{"formula": "rhombohedral Sc2BiFeO6", "sg": "R3", "xc": "PET-OMat-S (machine-learned potential)", "elastic stiffness c44 [GPa]": 62.46, "Poisson's ratio (Voigt–Reuss–Hill average)": 0.309, "vL (polycrystal) [km/s]": 6.160, "polycrystalline transverse sound velocity [km/s]": 3.240, "ΘD (elastic) [K]": 464.5}